DFT results

ScZr₅Zn₄(110) surface (#123), 9.2-Å-thick slab / HISS / work function Φ: 3.8 eV
Pd₇CuAu (#8) / optB86b-vdW / calculated band gap: 0.0 eV
ZrNi₂Al₅(100) surface (#139), 8.0-Å-thick slab / r2SCAN+SOC (remark: doubtful: it includes the strain energy of another functional's geometry) / specific surface energy: 1.9 J/m2
rhombohedral BiFeO3 (R3c), Sc substituting for Fe, 1 in 8 / LDA+U / net magnetic moment of the simulation cell (spin only): 5.001 Bohr magnetons / highest spin moment of any atom: 4.159 Bohr magnetons
K₂Sn₃Te₅ (#12) / r2SCAN+SOC (remark: doubtful: it includes the strain energy of another functional's geometry) / enthalpy of formation: -0.6 eV/atom
Y2LuScO6 (P21/c), (001) surface, 8.6 Å film / r2SCAN+D3(BJ)-ATM / VBM depth below vacuum: 5.7 eV
InSeO₃F(100) surface (#11), 8.4-Å-thick slab / HSE03 / calculated minimum direct band gap: 4.000 eV
LaRhAl₁₁ (#2), neutral native Rh interstitial (Rhᵢ), 26-site supercell / WC / density of states within about 0.4 eV of the Fermi energy: 0.393 states/eV per atom
ordered KO₃I₀.₅Br₀.₅ (#160) / SevenNet-0 (machine-learned potential) / Hill shear modulus: 8.77 GPa / Hill Young's modulus E_H: 22.71 GPa / C11: 40.01 GPa / C12: 18.38 GPa / C13: 10.97 GPa / C33: 19.52 GPa
TiGa₂(001) surface (#141), 12.1-Å-thick slab / DFT (r2SCAN) / nearest-neighbor distance averaged over all atoms: 2.685 Å / slab thickness between the outermost nuclei: 10.43 Å / shortest interatomic contact: 2.650 Å
K3ReC4N4O2 (P-1), neutral N-on-C antisite (site 1 of 2), 28-atom cell / DFT-PBEsol (remark: doubtful: the result may have an error that comes from the set-up or the analysis) / highest spin moment of any atom: 0.145 Bohr magnetons
Pt₄Ni₃Ga (#139) / hybrid DFT (HSE06) / net magnetic moment μ: 0.6 μ_B/atom
IrRhCo₂ (#119) / hybrid DFT (HSE06) / net magnetic moment μ: 1.2 μ_B/atom
CdSnZnO3 (P21/m), Cu substituting for Zn, 1 in 4 / r2SCAN+D3(BJ) / net magnetic moment of the simulation cell (spin only): 1 Bohr magnetons / highest spin moment of any atom: 0.638 Bohr magnetons
CuCdAlTe₃ (#8), Pb-for-Cu substitution (Pb(Cu)), 1 of 6 replaced / hybrid DFT (HSE06) (remark: doubtful: it includes the strain energy of another functional's geometry) / substitutional energy: 2.0 eV
TiTaRuCo₅ (#25), neutral Ti monovacancy (V(Ti)), 32-site supercell / DFT (r2SCAN) / density of states within about 0.4 eV of the Fermi energy: 0.786 states/eV per atom / spin polarization near E_F: -69.62 % / net magnetic moment of the simulation cell (spin only): 24.87 Bohr magnetons / highest spin moment of any atom: 1.664 Bohr magnetons
Fe₂Pd₆Ag, (001) film, slab thickness of about 8 Å, indexed in the ordered cell, Fe atoms nearest the surface replaced with Co / DFT-PBEsol / net magnetic moment μ: 0.7 μ_B/atom
W₆Ag(101̄0) surface (#148), 3.4-Å-thick slab / DFT-PBEsol / specific surface energy: 2.8 J/m2
Sc₃Ir₂Co (#164) / hybrid DFT (HSE06) / calculated band gap: 0.0 eV
lithium niobite (#194) / BLYP / calculated maximum bandgap in the neighbourhood of the Fermi energy: 2.067 eV / calculated HOMO-LUMO energy gap ΔE_HL: 1.642 eV
Hf₅IrGa₂ (#69), neutral Hf monovacancy (V(Hf)) (6-fold site), 32-site supercell / DFT (r2SCAN) / density of states within about 0.4 eV of the Fermi energy: 0.854 states/eV per atom
NbFeGe(001) surface (#62), 10.5-Å-thick slab / DFT (r2SCAN) / density of states within about 0.2 eV of the Fermi energy: 0.601 states/eV per atom / spin polarization near E_F: -12.51 % / highest spin moment of any atom: 2.898 Bohr magnetons
Rb2LiCrBr6 (P-3m1), Na substituting for Rb, 1 in 6 / HLE17 / net magnetic moment of the simulation cell (spin only): 9 Bohr magnetons / highest spin moment of any atom: 3.356 Bohr magnetons
HgGaTeI, sheet / hybrid DFT (HSE06) (remark: doubtful) / VBM depth below vacuum: 6.0 eV